First-principles data

| Compound | Case | Theory | Remark | W 4f7/2 core-level binding energy (CLBE, Fermi-level reference, aligned to one measured peak) [eV] | W 4f7/2 chemical shift referenced to the substrate's own W 4f7/2 line [eV] |
|---|---|---|---|---|---|
| adsorbate-free W(110) | surface W atom (bonded to 10 W, and to O of the adsorbate; 0.1 Å above the adsorbate-free surface's top heavy atom; one of 3 alike) beside intact adsorbed acetic acid, coverage 0.88 per nm² | RPBE ΔSCF on r²SCAN+rVV10 geometries | its lab check passed, but had no case like this; at best metastable, as a reacted form is lower | 31.39 | 0.00 |